| compound | symmetry | case | method | result |
|---|---|---|---|---|
| TaV2Al | P4/mmm | - | r2SCAN with spin–orbit coupling | orbital magnetic moment of vanadium with spins along c -0.060 μB; orbital moment of V for a-axis magnetisation -0.063 μB |
| YMgO4B | Pnma | - | r2SCAN shifted to the HSE06 gap | refractive index along the a axis at 589 nm 1.75; index of refraction along b at a wavelength of 589 nm 1.74; refractive index for 589 nm light polarised parallel to the c-axis 1.75 |
| IrGa2Sn | Cmcm | 193Ir Mössbauer spectrum | r²SCAN | δIS (Ir, rel. to Ir metal) -0.16 mm/s |
| FePSe | Pmn21 | - | r²SCAN | magnetic moment per atom 0.0 μB/atom |
| Ga2Rh3Mg | P6/mmm | - | r²SCAN | mean atoms-in-molecules (AIM) basin volume for Mg 7.4 Å3; mean atoms-in-molecules (AIM) basin volume for Rh 21.3 Å3; mean atoms-in-molecules (AIM) basin volume for Ga 13.7 Å3 |
| MnCa2O3 | Immm | - | r2SCAN+U | V/N 13 Å3/atom |
| NbHfS4 | C2/m | - | r2SCAN+rVV10 | V/N 21 Å3/atom |
| Au2BaTe2 | Pnma | - | r2SCAN+rVV10 | Vzz(Ba) 3.69 ×10²¹ V/m²; EFG asymmetry parameter η at the Ba site 0.67; Ba quadrupolar coupling magnitude 21.1 MHz; highest NQR transition frequency for Ba 11.3 MHz |
| ZnRu2Mo | Fm-3m | - | r²SCAN | free-carrier plasma energy without interband screening 3.10 eV; lowest plasmon frequency 11.63 eV; total solar absorptance of an opaque surface 37 %; visible light transmittance of a 10 nm film 6 %; average interband ε₂ between 800 and 2500 nm 26 |
| Ru2NiLa6 | C2/m | - | r²SCAN | calculated electronic band gap 0.0 eV |
| C18H22N4O6 | P-1 | - | r2SCAN+rVV10 shifted to the HSE06 gap | direct absorption onset at α = 1 μm⁻¹ 4.93 eV; calculated energy difference ΔE (absorption onset minus band gap) 0.44 eV; direct absorption onset at α = 10 μm⁻¹ 5.34 eV; absorption coefficient at 589 nm from direct transitions 0.00 per μm; η_max of an ideal 0.5 μm thick solar cell (direct transitions only) 0.0 % |
| AuNi2Sc | P4/mmm | - | r²SCAN | free-carrier plasma energy without interband screening 2.78 eV; smallest principal Drude plasma energy ħω_p 2.48 eV; lowest plasmon frequency 6.45 eV; interband threshold energy Eib 0.51 eV; plasmonic figure of merit −ε′/ε″ at 633 nm 0.19; total solar absorptance of an opaque surface 38 % |
| Ti2NiGe2 | C2/m | - | r²SCAN | E_f -0.6 eV per atom |
| Pd20Mn3P6 | Fm-3m | - | r2SCAN with spin–orbit coupling | spin magnetization μ₀M 0.12 T |
| InCo3Ge2 | P6/mmm | - | r²SCAN | shortest Co–Ge bond length 2.41 Å; shortest Co–In bond length 2.59 Å |
| GaLiRb2As2 | Ibam | - | r2SCAN+rVV10 | energy offset between the first and second valence bands 0.10 eV |